Simulation summary

Within DFT-r2SCAN, cubic AlLaF6 (Fm-3m) is found to have a conduction-band density-of-states effective mass of 28 mₑ, an effective density of states in the conduction band at 300 K of 3.8e+21 per cm³, an E_CB2 − E_CB1 of 0.12 eV, an effective mass of holes of 6.2 mₑ, a density of states effective mass of holes of 24 mₑ and an effective density of states in the valence band at 300 K of 3e+21 per cm³. Within r²SCAN+rVV10, NpHfSe4 (Imma) is found to have a conduction-band density-of-states effective mass of 8.1 mₑ, an effective density of states in the conduction band at 300 K of 5.8e+20 per cm³, an energy separation to the next conduction band of the same spin of 0.00 eV, an effective mass of holes of 2.1 mₑ, a density of states effective mass of holes of 1.9 mₑ and an effective density of states in the valence band at 300 K of 6.4e+19 per cm³.